revPBE+D3(BJ) run on KAgBr3 in R3c, rhombohedral finished: N(E) within ~0.2 eV of E_F = 0.326 states/eV per atom
SevenNet-0 (machine-learned potential) run on W3MoSi8 in C2/m, at 4 GPa finished: mean atomic volume = 13.4 Å3/atom
PBEsol run on Li4AlTaO6 in Amm2 finished: CBM effective mass = 1.39 m₀
B3LYP run on Ca5As3H in P6_3/mcm, hexagonal, (0001)-plane biaxial strain: -1% finished: computed band gap = 1.57 eV
PBEsol run on BaSrReSnO6 in P3m1, trigonal finished: maximum local spin moment = 0.342 μB
LDA run on Cu2CdSnO4 in P-3m1, trigonal finished: mean atomic volume = 14.0 Å3/atom
PBEsol+D3 run on AuAlS2 in P6_3/mmc, hexagonal finished: harmonic mean of the directional hole effective masses = 0.631 m₀, Hill shear modulus = 20.49 GPa, Hill-averaged Young's modulus = 57.18 GPa, C11 = 122.7 GPa, C12 = 41.43 GPa
PBEsol run on ordered CdSe0.625Te0.375 in P3m1, trigonal, -3% biaxial strain parallel to (0001), zero out-of-plane strain finished: average nearest-neighbor distance ⟨d_NN⟩ = 2.629 Å, d_min(Te–first shell) = 2.721 Å, distance from tellurium to the furthest atom in its first coordination sphere = 2.760 Å
r²SCAN run on PbMg3S4 in R3m (remark: doubtful) finished: harmonic mean of the directional hole effective masses = 2.359 m₀
PBEsol run on AlGaAsN in I212121 finished: formation energy from the elements = -0.53 eV/atom
HSE06@PBE run on Na2LiF3 in P-3m1, +2% biaxial strain in the (0001) plane finished: computed band gap = 8.57 eV
PBEsol+D3(BJ) run on Bi2Te2Se, sheet, +1.6% biaxial strain in its plane finished: CBM effective mass = 0.09 m₀